* MgLaPd2Ge2, (10-10)-oriented slab, thickness ≈ 8 Å, indices referred to the ordered cell: TM workfunction 4.52 eV
* Cu8Si(100) surface [#139], 3.8 Å thick film: r²SCAN workfunction 4.17 eV
* Ti2Ag3 [P4/nmm], (100) surface, 8.3 Å film: r²SCAN workfunction 3.89 eV
* YCoRuGe2(100) surface [#119], 8.1 Å thick film: HSE workfunction 4.47 eV
* YRuSn2, (001) film, about 11 Å thick (on the ordered crystal's own axes), with Pb for the outermost Sn: TM workfunction 3.80 eV
* ScZr2In3(100) surface [#65], 8.8 Å thick film: r²SCAN workfunction 3.89 eV
* Ag5Cu4(010) surface [#42], 11.8 Å thick film: r²SCAN+SOC workfunction 4.27 eV
* TaMoSi2C4 [P3m1], (11-20) surface, 7.8 Å film: HSE workfunction 4.47 eV